DFT results

[r2SCAN molecular dynamics] reconstructed clean m-HfO2(001) surface, subsequently with O exchanged for 2 Cl (5.7 per nm²), recoil ejection of HfCl2 from the surface, HfCl2 kicked as a whole normal to and out of the surface, 1 Hf-O and 2 Hf-Cl bonds to the surface, Hf lying 1.98 Å below the top atom, 1.06 nm² lateral cell, 0 K (remark: not checked against measurements): outward kinetic energy left to the HfCl4 once it has escaped (estimated after a recoil of 4.181 eV) = 0.24 eV, outward kinetic energy left to the HfCl4 once it has escaped (estimated after a recoil of 4.411 eV) = 0.44 eV, outward kinetic energy left to the HfCl4 once it has escaped (estimated after a recoil of 5.908 eV) = 1.60 eV, outward kinetic energy left to the HfCl4 once it has escaped (estimated after a recoil of 9.846 eV) = 4.95 eV, outward kinetic energy left to the HfCl4 once it has escaped (estimated after a recoil of 16.41 eV) = 9.89 eV